Compound & Symmetry & System & Theory & Result \\
\hline
diamond cubic Si & - & Ag$_\text{Si}$-H$_\text{i}$ pair, Cs-symmetric defect, net charge -1 & HSE06 at r2SCAN's lattice & H–Si bond length at the defect (64-site supercell, single k-point) 1.529 Å \\
4H-SiC & P6$_{3}$mc & V$_\text{C}$-H$_\text{i}$ pair, 4H polytype, charge state 0, point group Cs & PBEsol at r2SCAN's lattice & d$_{min}$(H–Si) at the defect (96-atom host supercell, 1 k-point) 1.618 Å \\